formula & space group & case & method & result \\
\hline
ordered Sr₀.₅Ca₀.₅O & I4₁/amd, no. 141 & +3% strain along the [110] axis, no transverse cell relaxation & r2SCAN+D3(BJ)-ATM & theoretical bandgap 3.91 eV \\
ordered Cs₀.₅Rb₀.₅I₀.₂₅Br₀.₇₅ & Cm, no. 8 & - & DFT (PBEsol) & conduction-band effective mass 0.36 m₀ \\
Ti₅Pt₃ & Cmmm, no. 65 & - & HSE03 & DOS near EF (about ±0.2 eV) 0.786 states/eV per atom \\
hcp Mg & P6₃/mmc, no. 194 & uniaxial strain ∥ [112̄0]: -1.2% & AM05 & DOS near EF (about ±0.2 eV) 0.403 states/eV per atom; mean Fermi speed 9.165 10⁵ m/s; directionally averaged bare plasma frequency 7.618 eV; direction-averaged resistivity scaling figure of merit (ρ0λ) 9.748 10⁻¹⁶ Ω m²; E_strain 0.672 meV atom⁻¹; uniaxial stress σ (positive in tension) -0.623 GPa \\
HfNb₂Te₆ & P3̄1m, no. 162 & - & SCAN & DOS near EF (about ±0.4 eV) 0.557 states/eV per atom \\
CuSn₂Sb & R3m, no. 160 & fixed AuSn₂Sb cell & DFT (r2SCAN) & theoretical bandgap 0.00 eV \\
Ca₂Co₃Au & R3̄m, no. 166 & - & DFT (LDA) & DOS near EF (about ±0.2 eV) 0.887 states/eV per atom; spin polarization near EF -59.18 %; maximum spin magnetic moment on a single atom 1.342 μ_B \\
NbVAu2 & P4/mmm & +0.75% biaxial strain in the (110) plane & HSE03 & mean atomic volume 16.3 Å3/atom \\